| Crystal | Symmetry | System | Theory | Remark | Energy of formation [eV] |
|---|---|---|---|---|---|
| tetragonal Pd4Zn2SnGe | P4/mmm | neutral V_Pd defect, 32-atom cell, from the pure elements | r2SCAN+D3(BJ) | doubtful: it includes the strain energy of another functional's geometry | 1.2 |
| orthorhombic Sc4InAlN6 | Pmm2 | neutral V_N defect (site 4 of 6), 48-atom cell, from the pure elements | DFT-HSE06 | doubtful: it includes the strain energy of another functional's geometry | 2.8 |
| monoclinic ordered InP0.8As0.2 | C2/m | neutral V_In defect (site 1 of 3), 30-atom cell, from the pure elements | DFT-r2SCAN | - | 2.4 |
| tetragonal InGa2Al2N5 | I4mm | neutral Al_Ga defect (6-fold site), 50-atom cell, from the pure elements | DFT-r2SCAN | - | -2.5 |
| trigonal Ti3FeS6 | P-31c | neutral Fe_Ti defect (site 1 of 2), 40-atom cell, from the pure elements | DFT-PBEsol | - | 2.1 |
| trigonal Sr2Au3Ga6 | P31m | neutral V_Au defect, 33-atom cell, from the pure elements | SevenNet-0 (machine-learned potential) | - | 1.0 |
| rhombohedral WCr7 | R-3m | neutral H_i defect, 32-atom cell, Cr-rich | r2SCAN+rVV10 | doubtful: it includes the strain energy of another functional's geometry | -4.0 |
| tetragonal La2Pd3InSn4 | P-4m2 | neutral V_Sn defect (site 2 of 3), 30-atom cell, from the pure elements | DFT-r2SCAN | - | 1.8 |
| monoclinic HfPTe | C2/m | neutral V_Te defect, 30-atom cell, from the pure elements | DFT-PBEsol | - | 2.9 |
| hexagonal copper(I) phosphide | P6_3cm | neutral V_Cu defect (site 4 of 4), 24-atom cell, P-rich | DFT-r2SCAN | - | -0.4 |
| orthorhombic Ga4NPAs2 | Amm2 | neutral V_Ga defect (next to 2 N), 32-atom cell, from the pure elements | SevenNet-0 (machine-learned potential) | - | 0.7 |
| rhombohedral Zr6NbC7 | R-3m | neutral V_Zr defect (site 1 of 3), 42-atom cell, from the pure elements | r2SCAN+SOC | doubtful: it includes the strain energy of another functional's geometry | 9.5 |